## Si7C (P-43m)
r2SCAN+SOC results
remark: The undoped crystal's own electrons and holes change the coefficient by 10 μV/K or more up to 10²⁰ per cm³ at 300 K, up to 10²⁰ at 600 K and up to 10²⁰ at 900 K, and the second set's often at heavier doping and lower temperature too. Those values hang on the overlap, and on giving electrons and holes the same relaxation time. r2SCAN can close a real gap. HSE06 gives these bands a gap of 0.20 eV
intrinsic carrier concentration at 300 K: 4.8e+19 per cm³
intrinsic carrier concentration at 600 K: 6.4e+19 per cm³
intrinsic carrier concentration at 900 K: 9.4e+19 per cm³

## MnSc2TeO8 (Cmmm)
r2SCAN+U results
remark: without LO-TO splitting
maximum zone-center phonon frequency (no LO-TO splitting): 782 1/cm

## baddeleyite-type TiO2 (P21/c), at 600 K
r2SCAN meta-GGA results
frequency at 50% cumulative lattice thermal conductivity for 100 nm grains: 152 1/cm
frequency at 90% cumulative lattice thermal conductivity for 100 nm grains: 429 1/cm

## HgCd7Te8 (F-43m)
r2SCAN and r2SCAN+rVV10 results
ε_∞: 8.12
ionic dielectric constant: 3.57
refr. index: 2.85
linear birefringence: 0.000
sub-gap reflectivity R: 0.231
electronic part of the polarisability (α_el): 93.0 Å³ per formula unit

## Sr4OBr6 (P63mc)
r2SCAN+rVV10 results
average second-order on-site IFC of Sr atoms: 82 N/m
average second-order on-site IFC of O atoms: 122 N/m
average second-order on-site IFC of Br atoms: 49 N/m

## baddeleyite-type NbON (P21/c), at 300 K
r2SCAN meta-GGA results
frequency at 50% cumulative lattice thermal conductivity for 100 nm grains: 137 1/cm
frequency at 90% cumulative lattice thermal conductivity for 100 nm grains: 332 1/cm

## KIn3Cr2O8(OH)6 (R-3m)
r2SCAN meta-GGA results
average second-order on-site IFC of K atoms: 33 N/m
average second-order on-site IFC of In atoms: 285 N/m
average second-order on-site IFC of Cr atoms: 1000 N/m
average second-order on-site IFC of O atoms: 319 N/m
average second-order on-site IFC of H atoms: 268 N/m

## NiPdS4 (C2/c)
r2SCAN+rVV10 results
average second-order on-site IFC of Ni atoms: 177 N/m
average second-order on-site IFC of Pd atoms: 212 N/m
average second-order on-site IFC of S atoms: 183 N/m

## Ag6SbF12 (R-3)
r2SCAN meta-GGA results
F_vib including zero-point energy at 50 K: 35 meV atom⁻¹
F_vib including zero-point energy at 100 K: 30 meV atom⁻¹
F_vib including zero-point energy at 200 K: 7 meV atom⁻¹
F_vib including zero-point energy at 298 K: -26 meV atom⁻¹
F_vib including zero-point energy at 600 K: -167 meV atom⁻¹
F_vib including zero-point energy at 1000 K: -413 meV atom⁻¹

## Cd4TeSe2S (I-42m), electron carriers
r2SCAN+SOC results
thermoelectric power (TEP) at 300 K with doping of 1e+18 per cubic centimetre: -213 μV/K
thermoelectric power (TEP) at 300 K with doping of 1e+19 per cubic centimetre: -72 μV/K

## h-BN-type MgO, electron carriers
r2SCAN+SOC results
thermoelectric power (TEP) at 900 K with doping of 1e+18 per cubic centimetre: -512 μV/K
thermoelectric power (TEP) at 900 K with doping of 1e+19 per cubic centimetre: -316 μV/K
thermoelectric power (TEP) at 900 K with doping of 1e+20 per cubic centimetre: -138 μV/K

## LaYTe3 (Cmcm)
r2SCAN+rVV10 results
shortest Y–Te bond length: 2.98 Å
shortest La–Te bond length: 3.19 Å